Calculated properties

| crystal | space group | system | theory | remark | result |
|---|---|---|---|---|---|
| cubic Si | Fd-3m | lead impurity on a silicon site at a pure-edge Lomer dislocation, Burgers vector 1/2⟨110⟩, line along ⟨110⟩, glide plane (001), core structure: 5/7 ring, one defect per 15.4 Å of line | r²SCAN | this method missed its lab check; the crystal between the cell's cores is strongly sheared | binding energy to the dislocation in charge state 0 (positive = attractive) 1.25 eV |
| cubic Mo | Im-3m | substitutional Ta on the Mo site at the 1/2⟨111⟩ screw dislocation, Burgers vector 1/2⟨111⟩, line along ⟨111⟩, one defect per 8.1 Å of line | RPBE on PBEsol geometries | the same calculation in r2SCAN missed its lab check in other metals; only the best place tried, as it's hardly bound or is repelled | dislocation binding energy E_b (E_b > 0 means attraction) 0.01 eV |
| cubic Ir | Fm-3m | interstitial sulfur atom at the 1/2⟨110⟩ edge dislocation, Burgers vector 1/2⟨110⟩, line along ⟨112⟩, glide plane (111), one defect per 9.4 Å of line | RPBE on PBEsol geometries | the same calculation in r2SCAN missed its lab check in other metals | dislocation binding energy E_b (E_b > 0 means attraction) 4.71 eV |
| cubic As1 Ga1 | F-43m | Si substituting for As at the As core of an intrinsic (vacancy-type) Frank partial, Burgers vector 1/3⟨111⟩, line along ⟨110⟩, fault plane (111), lowest core structure found, one defect per 16.0 Å of line | dielectric-dependent r2SCAN hybrid on r2SCAN geometries | the same calculation in r2SCAN missed its lab check in Si; includes the potential of a charged line, which depends on the cell | binding energy to the dislocation in charge state -1 (positive = attractive) 0.58 eV |
| hexagonal C1 Si1 | P63mc | C vacancy at the Si-core 30° basal Shockley partial, 4H polytype, Burgers vector 1/3⟨1-100⟩, line along ⟨11-20⟩, glide plane (0001), core structure: glide set, with its core atoms paired along the line, one defect per 12.3 Å of line | HSE06 on r2SCAN geometries | the same calculation in r2SCAN missed its lab check in Si | defect–dislocation binding energy at midgap E_F, q = 0 at the core and q = +2 in the bulk, positive for attraction 2.06 eV; binding energy to the dislocation in charge state +2 (positive = attractive) 1.08 eV; binding energy to the dislocation in charge state +1 (positive = attractive) 1.71 eV; binding energy to the dislocation in charge state 0 (positive = attractive) 2.32 eV; binding energy to the dislocation in charge state -1 (positive = attractive) 2.30 eV |
| hexagonal Ga1 N1 | P63mc | P replacing N at an edge-type threading dislocation with an a-type Burgers vector, Burgers vector 1/3⟨11-20⟩, line along [0001], glide plane (1-100), core structure: 5/7 ring, one defect per 10.4 Å of line | HSE06 on r2SCAN geometries | the same calculation in r2SCAN missed its lab check in Si | binding energy to the dislocation (positive = attractive) at a Fermi level 1.6 eV above the VBM 2.96 eV; binding energy to the dislocation (positive = attractive) at a Fermi level 2.8 eV above the VBM 2.77 eV |
| cubic W | Im-3m | substitutional Y on the W site at the 1/2⟨111⟩ screw dislocation, Burgers vector 1/2⟨111⟩, line along ⟨111⟩, one defect per 8.2 Å of line | GGA-PBEsol | the same calculation in r2SCAN missed its lab check | dislocation binding energy E_b (E_b > 0 means attraction) 0.46 eV |
| Cu | Fm-3m | Mg on Cu's site at the 1/2⟨110⟩ edge dislocation, Burgers vector 1/2⟨110⟩, line along ⟨112⟩, glide plane (111), one defect per 8.7 Å of line | GGA-PBEsol | the same calculation in r2SCAN missed its lab check | dislocation binding energy E_b (E_b > 0 means attraction) 0.33 eV |
| Ge | Fd-3m | C on Ge's site at the 30° Shockley partial, Burgers vector 1/6⟨112⟩, line along ⟨110⟩, glide plane (111), core structure: glide set, with its core atoms paired along the line, one defect per 16.1 Å of line | HSE06 on r2SCAN geometries | the same calculation in r2SCAN missed its lab check in Si; an electronic state is unsure | binding energy to the dislocation (positive = attractive) at a Fermi level 0.11 eV above the VBM 0.60 eV; binding energy to the dislocation (positive = attractive) at a Fermi level 0.61 eV above the VBM 0.60 eV |
| hexagonal Ru | P63/mmc | silver solute on a ruthenium site at an edge ⟨a⟩ dislocation on the basal plane, Burgers vector 1/3⟨11-20⟩, line along ⟨1-100⟩, glide plane (0001), one defect per 9.3 Å of line | GGA-PBEsol | the same calculation in r2SCAN missed its lab check in other metals | dislocation binding energy E_b (E_b > 0 means attraction) 1.53 eV |